DFT results

Calculations on vacancy-assisted vanadium migration in TaSi2 (P6222, no. 180) (on the Ta sublattice, in a pair with one Ta vacancy) with RPBE on r2SCAN geometries (remark: the same calculation in r2SCAN missed its lab check; an upper bound) yield an activation energy of diffusion at a fixed vacancy concentration of 5.25 eV.

Calculations on vacancy-assisted gold migration in RuAl (Pm-3m, no. 221) (Au substituting for Al together with an Al vacancy as the initial state, whose lowest-energy solute-vacancy complex places Au on an Ru site) with optB86b-vdW on r2SCAN geometries (remark: the same calculation in r2SCAN missed its lab check; a structure wasn't relaxed in its final electronic state; the lowest pair isn't fully relaxed; a lower, disordered structure isn't counted; an upper bound; the vacancy wasn't relaxed in its final electronic state) yield an activation energy of diffusion at a fixed vacancy concentration of 2.89 eV.

Calculations on La migration by the vacancy mechanism in NbAl3 (I4/mmm) (on Al's site, paired with a vacancy of Al) with DFT-r2SCAN (remark: this method missed its lab check) yield an activation energy of diffusion at a fixed vacancy concentration of 1.27 eV.

Calculations on vacancy-assisted bismuth migration in NbN (P-6m2, no. 187) (on the N sublattice, in a pair with one N vacancy) with PBEsol on r2SCAN geometries (remark: the same calculation in r2SCAN missed its lab check; an upper bound) yield an activation energy of diffusion at a fixed vacancy concentration of 3.24 eV.

With RPBE on r2SCAN geometries, we obtain for vacancy-assisted hafnium migration in Ti3SiC2 (P63/mmc, no. 194) (on the Si sublattice, in a pair with one Si vacancy) (remark: the same calculation in r2SCAN missed its lab check) an activation energy of diffusion at a fixed vacancy concentration of 1.05 eV.

With optB86b-vdW on r2SCAN geometries, we obtain for K migration by the vacancy mechanism in Mo2C (Pbcn) (on Mo's site, paired with a vacancy of Mo, axes a < c < b) (remark: the same calculation in r2SCAN missed its lab check) an activation energy of diffusion at a fixed vacancy concentration of 2.15 eV.

Calculations on vacancy-assisted titanium migration in V2AlC (P63/mmc, no. 194) (on the Al sublattice, in a pair with one Al vacancy) with optB86b-vdW on r2SCAN geometries (remark: the same calculation in r2SCAN missed its lab check) yield an activation energy of diffusion at a fixed vacancy concentration of 1.03 eV.

Calculations on Y migration by the vacancy mechanism in RuSi (Pm-3m) (on Si's site, paired with a vacancy of Si) with RPBE on r2SCAN geometries (remark: the same calculation in r2SCAN missed its lab check) yield an activation energy of diffusion at a fixed vacancy concentration of 2.29 eV.